* tetragonal Al$_{4}$Au$_{4}$Ba$_{3}$ (space group #121), neutral vacancy on the Al sublattice (V$_{Al}$), 33 atoms per supercell: DFT-PBEsol mean density of states in a window of roughly ±0.4 eV centred on E$_{F}$ 0.606 states/eV per atom
* tetragonal Mo$_{5}$NbTi$_{2}$ (space group #139), neutral Mo-on-Nb antisite (Mo$_{Nb}$), 32 atoms per supercell: r²SCAN+D3(BJ)-ATM mean density of states in a window of roughly ±0.4 eV centred on E$_{F}$ 0.942 states/eV per atom
* trigonal PtNb$_{3}$S$_{8}$ (space group #164): r²SCAN+D3(BJ) mean density of states in a window of roughly ±0.4 eV centred on E$_{F}$ 0.578 states/eV per atom, VRH shear modulus G 22.23 GPa, E$_{VRH}$ 56.32 GPa, single-crystal elastic constant C11 109.1 GPa, single-crystal elastic constant C12 32.83 GPa, single-crystal elastic constant C13 20.05 GPa
* orthorhombic Si$_{8}$C$_{7}$Ge (space group #25), neutral vacancy on the C sublattice (V$_{C}$) (site 3 of 5), 32 atoms per supercell: PBEsol+D3(BJ)-ATM mean density of states in a window of roughly ±0.4 eV centred on E$_{F}$ 0.097 states/eV per atom